Q: What does DFT-PBEsol give for the band of the bend of OH bonded to Hf and Si (mixed with the bend of OH bonded to Si; motion of the slab's own bonds; the higher in wavenumber of 2 such; 2 modes per cell) at the reacting site before the step Hf-O-H* + ZrCl4 → Hf-O-ZrCl3* + HCl (earlier: HfCl4 binds at O-H and loses Cl as HCl, then H2O replaces the grafted group's Cl with OH, releasing HCl (three times)) on low-cristobalite SiO2(101) (single-silanol coverage: 4.9 nm⁻²) (1.6 nm² cell) (remark: not checked against measurements; rough, from few k-points)?
A: The infrared intensity (per cell, summed over both in-plane directions) is 440 km/mol.

Q: What does DFT-PBEsol give for the band of the Al-N stretch of NH2 bonded to Al and Mo (mixed with the rock of NH2 bonded to Al and Mo; wag of NH2 bonded to Al; one mode per cell) at the reacting site after the step N-H* + MoO2Cl2 → N-MoO2Cl* + HCl on AlN(10-10) with 1 ML NH2 atop surface Al and 1 ML H atop surface N (one per site) (0.9 nm² cell) (remark: not checked against measurements; the product may have lower forms)?
A: The infrared intensity (per cell, field normal to the surface) is 0.2 km/mol.

Task: estimate the r²SCAN+rVV10 result for the band of the rock of PH2 bonded to Si (one mode per cell) at the reacting site after the step PH3(g) → PH2* + H* (at an adatom and the nearest rest atom (bare Si and bare Si)) on clean Si(111)-2×2 with adatoms (1.5 nm² cell) (remark: not checked against measurements; this method's intensities are noisy on Si and Ge, and weak ones by twofold or more; the product may have lower forms).
Answer: infrared intensity (per cell, field normal to the surface) 0.3 km/mol

Q: What does r²SCAN+rVV10 give for the band of the N-H stretch of NH bonded to two Si (9 modes per cell) on β-Si3N4(0001) with 6.0 F and 6.0 NH per nm² (1.5 nm² cell) (remark: not checked against measurements)?
A: The infrared intensity (per cell, field normal to the surface) is 150 km/mol.